crystal, system, method, remark, energy of the pre-reaction complex relative to the gas-phase molecule and the bare glass [eV]
amorphous SiC:H with a hydrogen content of 42 at.% (simulation cell Si40C44H60), "reaction Si-CH3 + HF → Si-F + CH4 of one molecule with one Si-CH3 bond, at one typical 1.88 Å bond of the attacked SiC4 unit, leaving-group C attached to 3 H and 1 Si, its other bonds at 106°, 108° and 120° to this one", rev-vdW-DF2 on r²SCAN+rVV10 geometries, not checked against measurements; the glass is a bond-switching model, -0.27
a-SiCN:H with 39 at.% H (modeled as Si36N22C28H54), "reaction Si-N + H2O → Si-OH + H-N of one molecule with one Si-N bond, a single 1.77 Å bond taken as typical, Si under attack has 1 Si–N and 3 Si–C bonds, leaving N bridges 3 Si with angles of 113° and 119° to the attacked bond", r²SCAN+rVV10, not checked against measurements; the glass is a bond-switching model, -0.47
carbon-doped oxide (SiCOH) with two CH3 for every three Si (amorphous Si27C18O45H54 model), "reaction Si-O + HCl → Si-Cl + H-O of one molecule with one Si-O bond, single typical site: bond length 1.62 Å, Si under attack with 3 O and 1 C neighbors, departing O with 2 Si neighbors and a bond angle of 150°", rev-vdW-DF2 on r²SCAN+rVV10 geometries, not checked against measurements; the glass is a bond-switching model, -0.36
SiO2 (amorphous), "reaction Si-O + HCl → Si-Cl + H-O of one molecule with one Si-O bond, scission of one 1.63 Å bond chosen for its low-energy product, with 4 O around the attacked silicon and 2 Si subtending 143° at the leaving oxygen", PBE0-D3(BJ) on r²SCAN+rVV10 geometries, not checked against measurements; a learned potential made the glass, -0.45